Simulation summary

crystal, symmetry, case, functional, result
Ag2CoSiTe4, I-42m, "(001) biaxial strain, ε = +2.4%", DFT-PBEsol, average volume per atom 28 Å3/atom
Mg6PbO8, Fm-3m, -, DFT-r2SCAN, enthalpy of formation -2.5 eV/atom